Calculated properties

| compound | case | theory | remark | transition-state energy above the adsorbed reactants [eV] | TS energy relative to isolated reactants [eV] | activation barrier for the reverse reaction, starting from the adsorbed products [eV] | overall barrier for reaction and desorption, taken as the largest uphill energy difference from any earlier to any later state [eV] |
|---|---|---|---|---|---|---|---|
| α-cristobalite SiO₂(101) surface with 4.9 single silanol groups/nm² | reaction O-H* + GeCl4 + MeNH2 → O-GeCl3* + MeNH2·HCl (first ligand exchange), 1.63 nm² cell | HSE06-D3(BJ)//r2SCAN+rVV10 | r2SCAN+rVV10 missed its lab check on barriers | 0.38 | -1.04 | 0.91 | 1.39 |